Computed values

According to HSE06 hybrid DFT, a neutral vacancy on the Bi sublattice (V(Bi)) (site 1 of 2) in parkerite-type Ni3Bi2Se2 (28-atom simulation cell) has a density of states within about 0.4 eV of the Fermi level of 0.217 states/eV per atom.
At the DFT (PBEsol) level, MgY2Se3 in I4/mmm shows an elastic constant C33 of 151.4 GPa, an elastic constant C44 of 29.33 GPa, a Poisson's ratio (Hill average) of 0.258, a longitudinal speed of sound in a polycrystal of 5.024 km/s, a transverse speed of sound in a polycrystal of 2.869 km/s and an elastic Debye temperature of 337.3 K.
At the r2SCAN+D3(BJ)-ATM level, a Br atom occupying a Cl lattice site (Br(Cl)) in KClF2 in R-3m (1 in every 8 substituted) shows a substitution energy of -0.47 eV.
According to DFT (PBEsol), FeCoPt5Ni3 in Cm has a density of states within about 0.4 eV of the Fermi level of 1.188 states/eV per atom, a spin polarisation near the Fermi level of -36.88 %, a largest spin moment on one atom of 3.001 μB and an energy of mixing from Co2Pt5Ni3 and Fe2Pt5Ni3 in the C2/m structure of 1.150 meV/atom.
At the r2SCAN meta-GGA level, a (1 0 0)-oriented surface of UPd2Ge2 in I4/mmm (slab thickness = 8.2 Å) (remark: not the ground state) shows a density of states within about 0.2 eV of the Fermi level of 0.861 states/eV per atom, a spin polarisation near the Fermi level of 29.82 % and a largest spin moment on one atom of 2.829 μB.
According to PBEsol+DMFT, ZrFeCo4 in F-43m has a largest lasting moment of a d shell in the paramagnet of 2.634 μB and a largest instantaneous moment of a d shell of 2.817 μB.
According to DFT (PBEsol), tetragonal scheelite BiVO4 has a calculated widest gap near the Fermi level of 2.091 eV and a calculated gap between filled and empty levels of 2.091 eV.
At the HSE06 hybrid DFT level, the (110) surface of RhPdZnGa in P4mm (10.7 Å film) shows a work function of 4.81 eV.
According to r2SCAN meta-GGA, the (001) surface of Pt3Ag2 in I4/mmm (10.1 Å film) has a calculated band gap of 0.00 eV.
At the r2SCAN meta-GGA level, a (0 0 1)-oriented surface of Ti3Cu2O in P4_132 (slab thickness = 6.6 Å) shows a work function of 3.86 eV.
At the DFT-LDA level, a neutral Ga-on-Mg antisite (next to 8 Mg and 4 Sn) in Mg6GaSn in P4/mmm (32-atom cell, from the pure elements) shows a defect formation energy of 0.15 eV.
At the rMS-RPBEl level, V3Mo5N8 in P2/m shows a density of states within about 0.4 eV of the Fermi level of 0.364 states/eV per atom.